Simulation summary

MoPd12Sn3 (P4/mmm, #123), neutral V(Sn) center (site 2 of 2), 32-atom cell, from the pure elements; r2SCAN meta-GGA; formation enthalpy 2.67 eV
VRu4Si3 (P4/mmm), neutral Si vacancy (site 1 of 3), 32-atom cell, from the pure elements; OFR2 (remark: doubtful: it includes the strain energy of another functional's geometry); formation enthalpy 0.24 eV
La3IrAu (Cmcm, #63), neutral H(i) center, 30-atom cell, from the pure elements; DFT (PBEsol); formation enthalpy -0.73 eV
ScPt5P (P4/mmm, #123), neutral V(Pt) center (12-fold site), 28-atom cell, from the pure elements; DFT (PBEsol); formation enthalpy 1.81 eV